Calculated properties

At the r2SCAN+rVV10 level, ClH3Mg2O3 (space group Pm, No. 6) shows a computed minimum vertical gap between the valence and conduction bands of 5.00 eV. At the HSE06 level, BiHf2O8Ta (space group P1, No. 1) shows a computed minimum vertical gap between the valence and conduction bands of 4.20 eV. According to HSE06, HfOSe (space group P213, No. 198) has a computed minimum vertical gap between the valence and conduction bands of 4.14 eV. According to r2SCAN+U, NaFe2OCl5 (space group P1) has a computed minimum vertical gap between the valence and conduction bands of 2.29 eV.